First-principles data

formula & space group & system & method & median MFP of heat-carrying phonons [nm] & median group speed of heat-conducting phonon modes [km s⁻¹] & thermal-conductivity-weighted median phonon lifetime [ps] \\
\hline
Cu$_2$SiSe$_3$ & Cc, monoclinic & 300 K & r²SCAN & 140 & 2.3 & 54 \\
BaIn(BO$_3$)F$_2$ & P6$_3$/m, hexagonal & 300 K & r²SCAN & 5.3 & 2.1 & 2.5 \\
BaMnIrO$_6$ & P312, trigonal & 300 K & r²SCAN+U & 23 & 2.2 & 10 \\
Ba$_2$MgP$_2$ & Cmc2$_1$, orthorhombic & 300 K & r²SCAN+rVV10 & 37 & 2.0 & 18 \\
Ba$_5$Sb$_3$F & I4/mcm, tetragonal & 300 K & r²SCAN+rVV10 & 5.8 & 1.4 & 4.0 \\
ScNbCo$_2$Bi$_2$ & Pmn2$_1$, orthorhombic & 300 K & r²SCAN & 70 & 2.3 & 28 \\
AgPtRhO4 & Imma & at 300 K & r²SCAN & 14 & 2.1 & 7.9 \\
ZnGeAsP & Cc, monoclinic & 300 K & r²SCAN & 250 & 2.8 & 81 \\
double perovskite Ca$_2$GaTaO$_6$ & - & 300 K & r²SCAN & 32 & 3.4 & 8.0 \\
HgInAsSe & R3m, rhombohedral & 300 K & r²SCAN+rVV10 & 11 & 1.5 & 7.1 \\
ZnNiAl4O8 & R3m & at 600 K & r²SCAN+U & 2.5 & 4.0 & 0.67 \\
Pt$_2$SnS$_6$ & C2/m, monoclinic & 300 K & r²SCAN+rVV10 & 140 & 3.0 & 41 \\
La3MoO6 & R-3 & at 300 K & r²SCAN+U & 100 & 2.5 & 29 \\
SrLaZnRuO$_6$ & Pc, monoclinic & 600 K & r²SCAN & 14 & 2.9 & 4.3 \\
CdAlSbTe & R3m & at 300 K & r²SCAN+rVV10 & 54 & 1.9 & 30 \\
Al2SeS2 & I41md & at 300 K & r²SCAN+rVV10 & 91 & 2.4 & 31 \\
ThNF & R-3m, rhombohedral & 600 K & r²SCAN & 17 & 2.5 & 6.4 \\
SrMnSeO$_6$ & P312, trigonal & 300 K & r²SCAN+U & 30 & 3.1 & 11 \\
Zr$_2$Al$_4$C$_5$ & R-3m, rhombohedral & 300 K & r²SCAN & 35 & 3.9 & 9.7 \\
Sr$_2$Pt$_3$O$_9$ & I23, cubic & 600 K & r²SCAN & 25 & 2.4 & 9.6 \\
ZnCo$_2$SbO$_6$ & P1, triclinic & 300 K & r²SCAN+U & 37 & 3.3 & 10 \\